DFT results

1. Ca2AgAu3Ge2S4Se4 (P2): HSE06 heat of formation -0.72 eV atom⁻¹